Computed values

WTiMoS6 (P3m1, trigonal)
functional: r2SCAN+D3(BJ)
enthalpy of formation: -1.1 eV atom⁻¹

L10 CoPt (P4/mmm), (101) surface, 13.1 Å film
functional: GGA-PBE
work function Φ: 5.2 eV